Computed values

[PBE+D3(BJ)] HfZrCl8 in P2, +1.5% biaxial strain in the (001) plane, other dimensions held: average nearest-neighbor distance = 2.389 Å, shortest center-to-vertex distance in the Zr coordination polyhedron = 2.324 Å, longest Zr–X distance (X = first-shell neighbor) = 2.683 Å
[DFT (PBEsol)] Nb4AsP3 in C2, +2.25% biaxial strain in the (010) plane, other dimensions held: average nearest-neighbor distance = 2.560 Å, shortest center-to-vertex distance in the P coordination polyhedron = 2.539 Å, longest P–X distance (X = first-shell neighbor) = 2.602 Å
[rev-vdW-DF2] CdSnO2 in Cm, in the unit cell of SnGeO2: average nearest-neighbor distance = 2.220 Å, ⟨d⟩ from the Cd site to its 2 NNs = 2.287 Å
[r2SCAN meta-GGA] LuYSi2O7 in C2, in the unit cell of LuScSi2O7: average nearest-neighbor distance = 1.708 Å, ⟨d⟩ from the Y site to its 6 NNs = 2.223 Å
[DFT (PBE)] ordered PbSe0.25Te0.75 in R-3m, uniaxial ε_[11-20] = +3%, ε⊥ = 0: average nearest-neighbor distance = 3.215 Å, shortest center-to-vertex distance in the Pb coordination polyhedron = 3.126 Å, longest Pb–X distance (X = first-shell neighbor) = 3.318 Å
[DFT (PBEsol)] WNi in P4/mmm, strained +1.2% in shear between [100] and [001]: average nearest-neighbor distance = 2.618 Å, shortest center-to-vertex distance in the Ni coordination polyhedron = 2.618 Å, longest Ni–X distance (X = first-shell neighbor) = 2.650 Å
[DFT (PBEsol)] TiHfMo2O8 in Immm, in the unit cell of Zr2HfTiO8: average nearest-neighbor distance = 2.036 Å, ⟨d⟩ from the Mo site to its 6 NNs = 2.046 Å
[DFT (PBE)] MnBi2Te4, sheet, +2% biaxial strain in its plane: average nearest-neighbor distance = 3.023 Å, z_max − z_min of the atomic positions = 10.67 Å, shortest center-to-vertex distance in the Mn coordination polyhedron = 2.962 Å, longest Mn–X distance (X = first-shell neighbor) = 2.962 Å
[rev-vdW-DF2] CdSn2GeO4 in Cm, on the lattice of MgSn2GeO4: average nearest-neighbor distance = 2.097 Å, ⟨d⟩ from the Cd site to its 4 NNs = 2.236 Å
[DFT (PBEsol)] chalcopyrite ZnSiAs2, in the unit cell of ZnGeAs2: average nearest-neighbor distance = 2.425 Å, ⟨d⟩ from the Si site to its 4 NNs = 2.406 Å
[DFT (PBEsol)] ordered AlSe0.5S0.5, sheet, +3% in-plane biaxial strain: average nearest-neighbor distance = 2.411 Å, z_max − z_min of the atomic positions = 4.720 Å, shortest center-to-vertex distance in the Se coordination polyhedron = 2.453 Å, longest Se–X distance (X = first-shell neighbor) = 2.453 Å
[DFT (PBE)] CoZrHfP in P21/m, uniaxial ε_[100] = -2.25%, ε⊥ = 0: average nearest-neighbor distance = 2.472 Å, shortest center-to-vertex distance in the Zr coordination polyhedron = 2.648 Å, longest Zr–X distance (X = first-shell neighbor) = 2.812 Å
[r2SCAN meta-GGA] TiCs2F6 in P-3m1, uniaxial ε_[1-100] = +2.4%, ε⊥ = 0: average nearest-neighbor distance = 2.165 Å, shortest center-to-vertex distance in the F coordination polyhedron = 1.885 Å, longest F–X distance (X = first-shell neighbor) = 1.887 Å
[DFT (PBEsol)] Al2CuCo2Ag in P-4m2, in the unit cell of IrCo2CuAl2: average nearest-neighbor distance = 2.365 Å, ⟨d⟩ from the Ag site to its 10 NNs = 2.577 Å
[DFT (PBEsol)] PbSiGe2 in P-4m2, strained +3% in shear between [100] and [001]: average nearest-neighbor distance = 2.502 Å, shortest center-to-vertex distance in the Ge coordination polyhedron = 2.444 Å, longest Ge–X distance (X = first-shell neighbor) = 2.690 Å
[DFT (PBE)] Al6GaYO12 in P1, in the unit cell of YInAl6O12: average nearest-neighbor distance = 1.842 Å, ⟨d⟩ from the Ga site to its 6 NNs = 2.064 Å